tetragonal CdBi2O4 (I41/amd, no. 141) / HSE06 / calculated Eg (direct): 4.11 eV / calculated Eg (with SOC): 4.00 eV